Computed values

amorphous Al2O3 surface at a coverage of 7.2 F atoms per nm², surface Al atom (bonded to F and 3 O; 1.6 Å below the adsorbate-free surface's top heavy atom) beside intact adsorbed AlMe3, adsorbate coverage of 0.90 per nm² by r2SCAN ΔSCF on r2SCAN+rVV10 geometries (remark: its lab check passed, but had no case like this; one small patch, and a learned potential made the glass; the surface is metastable, as it has a lower form; partly dissociated, with a bond stretched by over 18%; its calibration, in a metal, may not carry over; at best metastable, as a reacted form is lower; a bond of the surface opens) → Al 2p3/2 BE (vs. E_vac of the adsorbate-free surface, one-point calibration to experiment) 81.12 eV